Computed values

Hf2ZrO (hafnium zirconium oxide) (Pnna), (100) slab, film thickness 8.3 Å by HSE06 → electronic density of states near the Fermi level (within about 0.2 eV) 0.605 states/eV per atom
In5N3As2(11-20) surface (R-3m), film thickness 3.5 Å by r2SCAN → specific surface energy 0.30 J m-2